Q: What does r2SCAN+rVV10//rev-vdW-DF2 give for the splitting of surface-bound CH3CH2CH2CH3 into surface-bound CH3CH2CH2CH2 and one hydrogen adatom on the nickel/silicon-terminated (010) face of NiSi (b the shortest axis, c the longest) (remark: the same calculation in rev-vdW-DF2 missed its lab check)?
A: The activation barrier from the adsorbed reactant is 1.17 eV and the energy of the transition state relative to the gas-phase reactant is 0.72 eV.